First-principles data

Formula, System, Method, Remark, Highest-frequency Γ mode without LO–TO splitting [cm^-1]
sederholmite (nickel selenide), under an applied pressure of 7.5 GPa, DFT-PBEsol, without LO-TO splitting, 263